r2SCAN gives Ta at the coincidence interface of Mo(110) with bcc Ta(110) (substituting on the most open Mo site, one solute atom per 0.63 nm², matched at 9:8 surface cells, rotated by 19.5°, Ta strained by 1.1% and 1.1%) (remark: not checked against measurements; an idealized interface, with no sites tried inside the Ta; an atom of the conductor has entered the other material) a segregation energy ΔE_seg from a bulk Mo substitutional site (negative if bound) of 0.81 eV.

r2SCAN gives Cl at the Σ13 (510)[001] symmetric tilt grain boundary in bcc Mo (solute swapped for a Mo atom 0.8 Å from the plane of the boundary, one per 0.76 nm² of boundary area) (remark: this method missed its lab check; the solute relaxes over 1 Å off that site) a segregation energy ΔE_seg from a bulk Mo substitutional site (negative if bound) of -2.56 eV.

r2SCAN predicts that Re at the coincidence interface of Mo(110) with Ru(0001) (substituting on the most open Mo site, one solute atom per 1.05 nm², matched at 15:16 surface cells, rotated by 24.7°, Ru strained by 3% and 0.9%) (remark: not checked against measurements; an idealized interface, with no sites tried inside the Ru) has a segregation energy ΔE_seg from a bulk Mo substitutional site (negative if bound) of 0.02 eV.

RPBE predicts that W at the Mo(110)/TaN(0001) coincidence interface with N-terminated WC-type TaN (solute coverage 1 atom per 1.05 nm², 15:14 coincidence cell, 0.4° rotation, TaN strained 1.4% and -0.7%) (remark: not checked against measurements; an idealized interface, with no sites tried inside the TaN) has an energy change on moving the solute from a substitutional site in bulk Mo to the most stable segregation site of -0.01 eV.